DFT results

With DFT-PBE, we obtain for Y2Ru2GeSi [Pmn21] (+1.5% uniaxial strain along [100]) a longest Ge–neighbour distance in the first coordination sphere of 2.584 Å and a mean transverse strain ε_trans of -0.580 %.